Computed values

According to DFT (LDA), intermetallic ZrZn$_{5}$ (space group Cmmm, #65) has a volume per atom of 14.9 Å^3/atom.
At the optB88-vdW level, intermetallic Ir$_{2}$CuZn (space group P4mm, #99) (uniaxial strain ε = -1.5% along [100]) shows a volume per atom of 13.9 Å^3/atom.
According to r2SCAN+rVV10, Nb2Ni (space group C2/m) has a volume per atom of 15.3 Å^3/atom.
At the DFT-PBEsol level, CdSnAs2 (space group P-4m2) (+2.4% biaxial strain in the (001) plane) shows a volume per atom of 28.5 Å^3/atom.
At the AM05 level, As$_{2}$PSc$_{6}$Se$_{3}$ (space group C2/m, #12) shows a volume per atom of 19.5 Å^3/atom.
According to SOGGA, strontium iridium hydride (Sr$_{2}$IrH$_{5}$) (space group I4mm, #107) has a volume per atom of 13.4 Å^3/atom.
According to DFT-HSE06, intermetallic NiAgSn$_{8}$ (space group C222, #21) has a volume per atom of 24.1 Å^3/atom.
According to DFT-PBEsol, intermetallic Mn$_{3}$Ni (space group Pm-3m, #221) (remark: doubtful) has a volume per atom of 10.3 Å^3/atom.
At the MACE-MPA-0+D3(BJ) (machine-learned potential) level, As$_{2}$BiGe$_{2}$Mg$_{2}$P (space group C2, #5) shows a volume per atom of 25.5 Å^3/atom.
According to DFT-r2SCAN, intermetallic AgSnBi (space group F-43m, #216) has a volume per atom of 27.4 Å^3/atom.
At the DFT-HSE06 level, gold gallium telluride (AuGaTe$_{2}$) (space group I-42d, #122) shows a volume per atom of 29.9 Å^3/atom.
At the DFT-HSE06 level, NaHg2AlS4 (space group I-42m) shows a volume per atom of 24.3 Å^3/atom.
At the SevenNet-l3i5 (machine-learned potential) level, ordered Cd$_{0.2}$Hg$_{0.8}$Se$_{0.4}$S$_{0.2}$Te$_{0.4}$ (space group Cm, #8) shows a volume per atom of 32.2 Å^3/atom.
According to DFT-PBEsol, PdSiTe (space group F-43m, #216) has a volume per atom of 20.6 Å^3/atom.
At the r2SCAN+D3(BJ) level, Ga$_{3}$Li$_{3}$SSe$_{5}$ (space group Cm, #8) shows a volume per atom of 22.1 Å^3/atom.
At the r2SCAN+D3(BJ) level, AsCoO$_{4}$ (space group C2/m, #12) (under 2 GPa) shows a volume per atom of 9.9 Å^3/atom.
According to DFT-r2SCAN, ordered Mg$_{0.5}$Zn$_{0.5}$O (space group Pmmn, #59) has a volume per atom of 9.5 Å^3/atom.
According to LAK, PbS$_{2}$Se$_{2}$Sn$_{2}$Zn (space group P2/m, #10) has a volume per atom of 27.1 Å^3/atom.
At the DFT-r2SCAN level, barium cadmium tantalum oxide (Ba$_{3}$CdTa$_{2}$O$_{9}$) (space group P-3m1, #164) shows a volume per atom of 14.5 Å^3/atom.
According to DFT-HSE06, barium tin zinc antimonide (BaSnZnSb$_{2}$) (space group Cmc2$_{1}$, #36) (under 1 GPa) has a volume per atom of 30.7 Å^3/atom.
According to PET-OMAD-S (machine-learned potential), CGe$_{3}$Si$_{6}$Sn$_{2}$ (space group C2, #5) has a volume per atom of 20.4 Å^3/atom.
According to PET-OMat-S (machine-learned potential), barium calcium zinc arsenide (BaCaZnAs$_{2}$) (space group Cmc2$_{1}$, #36) has a volume per atom of 27.4 Å^3/atom.
At the DFT-r2SCAN level, scandium aluminum nitride (ScAl$_{5}$N$_{6}$) (space group P-4m2, #115) shows a volume per atom of 11.0 Å^3/atom.
According to DFT-PBEsol, tantalum ruthenium phosphide (TaRuP) (space group F-43m, #216) has a volume per atom of 16.2 Å^3/atom.